rev-vdW-DF2 gives the atomic O adsorbate on the Rh(100) slab (least strongly bound atom of the O adlayer (10.4 nm⁻², 6 per cell), lowest-energy site, other adatoms remaining on the surface) (remark: the layer reconstructs the surface, and other reconstructions may be lower) a height of O above the clean surface's top atoms of 1.40 Å, a distance from O to the nearest Rh of 2.00 Å, a distance from O to the nearest other O of the layer of 2.83 Å and a Bader charge of O of -0.68 e.